Relaxed structures from a DFT study of the etch step CF4(g) → CF3 (on 1 P) + F (on 1 In) (CF4 breaking its C-F bond) on bare InP(110)

They can include metastable forms and reference structures, such as a clean host or a free molecule. Learned potentials proposed many of the starting structures, and made any amorphous part.

A slab (CF4In30P30), relaxed in r2SCAN+rVV10 with the first 24 atoms held:
65
Lattice="12.4857 0 0 0 11.7716 0 0 0 25" pbc="T T F"
P 2.082 1.655 6
P 6.243 1.657 6.001
P 10.404 1.655 6
P 2.081 7.543 6.002
P 6.243 7.545 6.001
P 10.405 7.543 6.002
In 0 0.414 6.651
In 4.163 0.413 6.651
In 8.323 0.413 6.651
In 0 6.3 6.651
In 4.162 6.301 6.651
In 8.323 6.301 6.651
In 2.083 2.927 8.23
In 6.243 2.928 8.231
In 10.403 2.927 8.23
In 2.08 8.813 8.234
In 6.243 8.815 8.232
In 10.406 8.813 8.234
P 0 4.403 8.308
P 4.162 4.407 8.311
P 8.323 4.407 8.311
P 0 10.293 8.313
P 4.161 10.292 8.313
P 8.325 10.292 8.313
In 0.001 0.01 10.391
In 4.162 0.011 10.389
In 8.322 0.01 10.393
P 2.081 1.509 10.39
P 6.243 1.51 10.389
P 10.404 1.507 10.389
In -0.001 5.894 10.387
In 4.161 5.898 10.389
In 8.324 5.899 10.388
P 2.079 7.395 10.392
P 6.242 7.397 10.392
P 10.405 7.395 10.391
In 2.077 2.927 12.548
In 6.242 2.932 12.545
In 10.404 2.925 12.546
P 4.158 4.405 12.464
P 8.326 4.404 12.461
P 12.484 4.406 12.467
In 2.083 8.816 12.549
In 10.404 8.815 12.549
P 0 10.292 12.471
P 4.162 10.295 12.465
P 8.322 10.293 12.475
In 6.241 8.814 12.552
In 4.16 0.415 14.128
In 8.317 0.418 14.136
In 12.484 0.416 14.13
In 0.002 6.301 14.126
In 4.158 6.296 14.125
In 8.331 6.293 14.124
P 2.08 1.658 14.779
P 6.238 1.668 14.774
P 10.402 1.658 14.779
P 2.082 7.543 14.782
P 6.246 7.525 14.773
P 10.406 7.541 14.78
F 4.456 10.271 16.187
F 6.492 10.437 16.919
C 5.228 10.322 17.284
F 5.056 9.219 17.979
F 4.873 11.372 18.001

A slab (CF4In30P30), relaxed in r2SCAN+rVV10 with the first 24 atoms held:
65
Lattice="12.4857 0 0 0 11.7716 0 0 0 25" pbc="T T F"
P 2.082 1.655 6
P 6.243 1.657 6.001
P 10.404 1.655 6
P 2.081 7.543 6.002
P 6.243 7.545 6.001
P 10.405 7.543 6.002
In 0 0.414 6.651
In 4.163 0.413 6.651
In 8.323 0.413 6.651
In 0 6.3 6.651
In 4.162 6.301 6.651
In 8.323 6.301 6.651
In 2.083 2.927 8.23
In 6.243 2.928 8.231
In 10.403 2.927 8.23
In 2.08 8.813 8.234
In 6.243 8.815 8.232
In 10.406 8.813 8.234
P 0 4.403 8.308
P 4.162 4.407 8.311
P 8.323 4.407 8.311
P 0 10.293 8.313
P 4.161 10.292 8.313
P 8.325 10.292 8.313
In 0.003 0.01 10.393
In 4.163 0.011 10.389
In 8.324 0.01 10.392
P 2.083 1.51 10.39
P 6.244 1.51 10.39
P 10.406 1.507 10.389
In 0.002 5.894 10.386
In 4.165 5.899 10.389
In 8.326 5.897 10.39
P 2.082 7.394 10.392
P 6.246 7.396 10.391
P 10.407 7.395 10.391
In 2.087 2.932 12.546
In 6.248 2.928 12.548
In 10.408 2.925 12.545
P 0.002 4.404 12.463
P 4.168 4.408 12.466
P 8.328 4.406 12.467
In 10.409 8.815 12.548
P 0.004 10.293 12.474
P 4.164 10.292 12.464
P 8.327 10.292 12.471
In 2.084 8.813 12.55
In 6.244 8.815 12.55
In 0.009 0.419 14.134
In 4.167 0.41 14.127
In 8.327 0.417 14.13
In 4.167 6.299 14.129
In 8.326 6.3 14.126
In 12.481 6.295 14.124
P 2.09 1.665 14.773
P 6.245 1.657 14.777
P 10.41 1.658 14.78
P 2.08 7.53 14.776
P 6.247 7.543 14.781
P 10.406 7.542 14.78
F 3.924 10.26 16.208
F 1.892 10.479 16.936
C 3.151 10.324 17.303
F 3.29 9.211 17.989
F 3.535 11.357 18.03
